Computed values

| formula | space group | method | formation energy per atom [eV atom⁻¹] |
|---|---|---|---|
| trigonal HgSSi | P3m1 | r2SCAN+rVV10 | -0.07 |